Computed values

Within ωB97M-V/SMD//B3LYP-D4, the first intermediate in the aqueous cleavage of the Si-N bond of Si(OSiH3)3-NHSiH3 (a cluster model of silicon oxynitride) by water (helped by NH3) (3 further explicit waters, etchant at 1 mol/L, associative path; at this point: adduct) is found to have a Si–N(leaving group) Wiberg bond index of 0.78, an IAO charge on the central Si atom of 1.81 e and a q_IAO(leaving N) of -1.17 e. Within r2SCAN, RuSi (space group Pm-3m) (uniaxial strain ⊥ (111), zero transverse strain) (remark: past the first instability in r2SCAN) is found to have a lowest vibrational frequency of a small supercell strained 9% in tension (rigid translations removed, imaginary shown as negative) of -2.95 THz, a lowest vibrational frequency of a small supercell strained 12% in tension (rigid translations removed, imaginary shown as negative) of -4.16 THz and a lowest vibrational frequency of a small supercell strained 21% in tension (rigid translations removed, imaginary shown as negative) of -5.39 THz.